First-principles data

## unsupported (001) nanosheet comprising 6 cationic layers of t-HfO<sub>2</sub> (P42/nmc), indexed on a 3.6 × 3.6 × 5.2 Å cell, with 1 NH3 taken up on each face per 25 Å² cell
r2SCAN+rVV10 results
remark: not checked against measurements; the film left that phase as it relaxed, and what it became depends on the search; sensitive to the arrangement of H
size of the vacuum-level shift from one face to the other: 0.01 eV

## the reaction Al(CH3CH(CH2)CH3)2* + TiCpCl3* → Al(CH3CH(CH2)CH3)2Cl* + TiCpCl2* on Al-terminated γ-TiAl(110)
RPBE//rev-vdW-DF2 results
remark: this method puts whole depositions too far uphill; may include the slab's own magnetism
reaction energy with each species adsorbed separately: -0.44 eV

## Si:B (Fd-3m, [B] = 2.3×10²⁰ cm⁻³, 0.463% of Si sites), periodic array of neutral dopants, at the undoped r2SCAN lattice
r2SCAN meta-GGA results
remark: not checked against measurements
spin-orbit correction to the Fermi level's depth below the valence band maximum of the undoped host with rigid bands at the same hole density: 0.015 eV

## amorphous SiO2 with 4.1 OH per nm², reaction O-H* + HfCp2Cl2 → O-Hf(C5H5)Cl2* + CpH (HfCp2Cl2 = dichlorobis(cyclopentadienyl)hafnium), 1.45 nm² cell
r2SCAN+rVV10 results
remark: this method missed its lab check on barriers; a higher saddle may lie on the way; one patch of a glass that a learned potential made; the adsorbed and transition states count from slightly different forms of the surface; the slab has a lower form
activation barrier from the adsorbed state: 1.38 eV

## gaseous CF2ClI, name: chlorodifluoroiodomethane
binary-encounter-Bethe (BEB) theory on Hartree-Fock orbitals with an ωB97M-V threshold results
remark: not checked against measurements
Maxwell-averaged electron ionisation rate coefficient ⟨σv⟩ at T<sub>e</sub> = 2 eV: 2.7e-16 m³/s
Maxwell-averaged electron ionisation rate coefficient ⟨σv⟩ at T<sub>e</sub> = 3 eV: 2.2e-15 m³/s
Maxwell-averaged electron ionisation rate coefficient ⟨σv⟩ at T<sub>e</sub> = 5 eV: 1.4e-14 m³/s
Maxwell-averaged electron ionisation rate coefficient ⟨σv⟩ at T<sub>e</sub> = 10 eV: 7.3e-14 m³/s

## orthorhombic dinickel silicide (Ni<sub>2</sub>Si) (Pnma, #62), oxygen atoms inserted at random interstitial positions, 12.0 per 100 lattice sites, atoms at rest, averaged over directions
PBEsol + Kubo-Greenwood results
remark: not checked against measurements; a cell changed shape, which a film might not allow; not fully relaxed
residual resistivity ρ<sub>0</sub>: 189 μΩ·cm
residual resistivity per unit defect concentration: 16 μΩ cm per % of sites

## fragmentation of BaS into barium and sulfur atoms in the vapor phase
r2SCAN-D4//ωB97X-D3(BJ) results
remark: not checked against measurements
energy required to break the bond at T = 0 K: 4.99 eV

## SiH<sub>2</sub> adsorbate on the clean (110) surface of tungsten, coverage 0.88 per nm², intact
RPBE results
remark: at best metastable, as a reacted form is lower in r2SCAN+rVV10
shortest bond from adsorbate Si to surface W: 2.48 Å

## D022 Al3Nb(112) / 7.3 F atoms per nm² / D022 Al3Nb(112) junction, listed from the bottom up, close-packed rows parallel, the two leads aligned
PBEsol + Landauer transport results
remark: the same calculation in r2SCAN missed its lab check on sharp joins of pure metals; an idealized interface; sensitive to the cell, as the crystal has few channels; a lower structure may exist
ASR (area-specific resistance): 13.0 fΩ m²
average reflection probability R: 58.5 %
Landauer conductance divided by cross-sectional area: 0.04489 ×10¹⁵ S/m²

## Ge dangling bond (backed by two O and one Ge) with added H near the interface of GeO2 on Ge(001) (model 2), 1.2 Å into the amorphous GeO2 from interface 1
HSE06 hybrid DFT results
remark: one site in one model; a lower structure may be missing; not checked against measurements
hydrogen binding energy at ε<sub>F</sub> = ε<sub>VBM</sub>(Ge), taking interstitial H at a depth of 8.6 Å in Ge as the reference (positive when binding is favourable): 1.64 eV
E<sub>b</sub> (relative to H_i at 8.6 Å depth in Ge, E<sub>F</sub> = E<sub>V</sub> + E<sub>g</sub>/2 of Ge, positive if bound): 2.30 eV
energy released on capture of an interstitial H atom from 8.6 Å inside the Ge (E<sub>C</sub> − E<sub>F</sub> = 0 in Ge): 1.98 eV

## hydroxylated ZrO<sub>2</sub>(-111) in the monoclinic phase, with 4.5 bridging OH/nm², H2 adsorbed on a full inhibitor layer of (dimethylamino)trimethylsilane (bound by SiMe3(NMe2) + H* → SiC3H9* + C2H7N; 3.0 per nm²), 1.33 nm² cell
transition-state theory on optB88-vdW//r2SCAN+rVV10 results
remark: r2SCAN+rVV10 missed its lab check on layers' densities and losses
log10[k<sub>des</sub>,mol (s⁻¹)] at 150 °C: 11.2
log10[k<sub>des</sub>,mol (s⁻¹)] at 250 °C: 11.1
log10[k<sub>des</sub>,mol (s⁻¹)] at 350 °C: 11.1
log10[k<sub>des</sub>,mol (s⁻¹)] at 450 °C: 11.0

## AlN (P63mc), Mg on Al's site at the inversion domain boundary of the type IDB* on (10-10), charge -1
r2SCAN meta-GGA results
Bader charge on Mg at the site closest to the fault plane: 1.69 e
shortest interatomic distance from Mg at the site adjacent to the fault plane (closest site): 1.996 Å
magnesium Bader net charge away from the fault (bulk-like site): 1.69 e
d<sub>NN</sub>(Mg) far from the fault: 2.018 Å

## neutral Si atom interacting with a neutral Cd atom in vacuum, lowest electronic state found, classical scattering by the repulsive part of the potential, by centre-of-mass energy
scalar-relativistic LDA results
remark: not checked against measurements
momentum-transfer cross section at 100 eV: 3.73 Å²
momentum-transfer cross section at 300 eV: 2.31 Å²
momentum-transfer cross section at 1000 eV: 1.18 Å²
momentum-transfer cross section at 3000 eV: 0.565 Å²

## a-InGaZnO (In:Ga:Zn = 5:1:6), O atom (bonded to 3 In; to 4 In without the defect; 2.65 Å from the defect) at an O vacancy holding one H (charge +1; as H on metal; the missing O was bonded to 1 In, 1 Ga and 1 Zn; nearest metals Ga at 1.8 Å, Zn at 2.0 Å, In at 2.5 Å, Zn at 3.3 Å and In at 3.8 Å)
HSE06 on r2SCAN geometries results
remark: such values missed their lab check; a learned potential made the glass
¹⁷O C_Q: 5.32 MHz

## La+Nb co-substituted ZrO<sub>2</sub> with the tetragonal P42/nmc structure (cation-site fractions: 6.25% La, 6.25% Nb), clamped to the polar phase's (001) plane at 0% biaxial strain, in its own lowest orientation, one quasi-random Zr28La2Nb2O64 cell
r2SCAN meta-GGA results
remark: not checked against measurements
average ion-clamped dielectric constant ε<sub>∞</sub>: 5.07

## aqueous conversion of [Mn(NH3)5(H2O)]²⁺ (octahedral, sextet) to [Mn(NH3)5]²⁺ (trigonal bipyramidal, sextet), balanced by liquid water
LC-ωPBE-D3(BJ)/SMD//B3LYP-D4 with no outer waters results
remark: not checked against measurements
standard free energy change ΔG° at 25 °C: 2.9 kJ/mol